DFT results

nickel iridium germanide NiIrGe₂ (P2₁/c, no. 14), -2.25% biaxial strain parallel to (001), zero out-of-plane strain by PBEsol => electronic DOS in a window of about ±0.4 eV centered on the Fermi energy 0.321 states/eV per atom, energy relative to the unstrained structure 18.26 meV atom⁻¹, mean in-plane stress σ∥ (positive = tensile) -9.441 GPa